Crystal	Symmetry	Method	Remark	Result	expt.
rhombohedral In8N7As	R3, #146	PET-OMat-S (machine-learned potential)	-	elastic constant C44 50.21 GPa; Poisson's ratio (Hill average) 0.298; longitudinal speed of sound in a polycrystal 4.775 km/s; transverse speed of sound in a polycrystal 2.563 km/s; elastic Debye temperature 336.8 K	-
YSc2N3	P-3m1	PBE	doubtful	elastic constant C44 134.9 GPa; Poisson's ratio (Hill average) 0.198; longitudinal speed of sound in a polycrystal 8.663 km/s; transverse speed of sound in a polycrystal 5.314 km/s; elastic Debye temperature 750.8 K	-
trigonal manganese bromide	P-3m1, #164	LDA	not the ground state	elastic constant C44 7.66 GPa; largest spin moment on one atom 4.739 μB; Poisson's ratio (Hill average) 0.282	ordered moment 5 μB (trigonal, for Mn, 1.35 K)
Ga3SbAs2	P3m1	LDA	-	elastic constant C44 35.57 GPa	-